Computed values

Crystal; Symmetry; Method; Computed band gap [eV]
FeNi2SbO6; R3, no. 146; r²SCAN+U; 2.32
BaZnOTe; P63mc; evGW0; 3.65